At the r2SCAN with HSE06 band edges level, antisite Zr on the Mg sublattice (Zr_Mg) in MgZrN₂ (R3̄m, No. 166) (growth conditions giving the lowest defect formation energy) shows a ΔH_f (E_F = E_VBM + E_g/2) of -1.68 eV. At the r2SCAN with HSE06 band edges level, H at an interstitial site (Hᵢ) in Sc₁₁Nb₃O₂₄ (P1, No. 1) (growth conditions giving the lowest defect formation energy) shows a ΔH_f (E_F = E_VBM + E_g/2) of 0.33 eV. According to r2SCAN with HSE06 band edges, antisite Si on the P sublattice (Si_P) in CuSi₂P₃ (Cc, No. 9) (Wyckoff position 4a at (0.12, 0.25, 0.88), chemical potentials most favourable to the defect) has a ΔH_f (E_F = E_VBM + E_g/2) of 0.49 eV. At the r2SCAN+rVV10 with HSE06 band edges level, a Ti self-interstitial (Tiᵢ) in Ba₂TiS₄ (P2₁/m, No. 11) (growth conditions giving the lowest defect formation energy) shows a ΔH_f (E_F = E_VBM + E_g/2) of 1.83 eV. At the r2SCAN+rVV10 with HSE06 band edges level, a Ge vacancy defect (v_Ge) in ordered GeTe₀.₅Se₀.₅ (R3m, No. 160) (Wyckoff position 3a at (0, 0, 0.17), chemical potentials most favourable to the defect) shows a ΔH_f (E_F = E_VBM + E_g/2) of -0.48 eV. According to r2SCAN with HSE06 band edges, Li incorporated on the Mg sublattice (Li_Mg) in LaMg₂NbN₄ (Pmn2₁, No. 31) (growth conditions giving the lowest defect formation energy) (remark: further charges may be stable) has a ΔH_f (E_F = E_VBM + E_g/2) of 0.94 eV. At the r2SCAN with HSE06 band edges level, a S self-interstitial (Sᵢ) in keutschite (AgCu₂AsS₄) (growth conditions giving the lowest defect formation energy) shows a ΔH_f (E_F = E_VBM + E_g/2) of 1.76 eV. At the r2SCAN with HSE06 band edges level, H at an interstitial site (Hᵢ) in ordered Mg₀.₅Cd₀.₅O (Cm, No. 8) (growth conditions giving the lowest defect formation energy) shows a ΔH_f (E_F = E_VBM + E_g/2) of -0.20 eV.